First-principles data

V2AlC in P63/mmc, Mo on V's site by RPBE on r²SCAN geometries (remark: not checked against measurements) → Mo impurity formation energy, referenced to bulk Mo and bulk V 0.61 eV
gaseous GaMe(NiPr2), name: (diisopropylamido)(methyl)gallium by G0W0@ωB97X-D3(BJ)//ωB97X-D3(BJ) (remark: not checked against measurements) → binding energy of occupied level 25 counted down from the HOMO, degenerate levels counted once 27.3 eV